Computed values

| Formula | Case | Method | Remark | net Ru GPC at 200 °C [atoms/nm²] | net Ru GPC at 300 °C [atoms/nm²] | net Ru GPC at 400 °C [atoms/nm²] |
|---|---|---|---|---|---|---|
| thermal atomic layer deposition of Ru on Ru(10$\bar{1}$5) from Ru(chd)(CO)$_{3}$ and CH$_{3}$OH, with the metal precursor dosed first | doses: 10 Pa for 2 s then 100 Pa for 10 s, with 5 s purges, chd: 1,3-cyclohexadiene | a mean-field microkinetic model on optB88-vdW//rev-vdW-DF2 (worse than guessing on published processes) | this model missed its lab check; every site acts as a step edge in the model; the precursor already loosens a ligand as it lands; the model has no sink for the precursor's carbon, so any that stays limits growth; unlimited, CVD-like growth from an endless supply of gas, with solid C favoured; not yet steady | 4.3 | 400 | 120 |